Au$_4$SiGeO$_6$ (#1) by DFT-HSE06 (remark: doubtful: it includes the strain energy of another functional's geometry) → alloy formation enthalpy from the Cc parent compounds Au$_2$GeO$_3$ and Au$_2$SiO$_3$ 2.062 meV per atom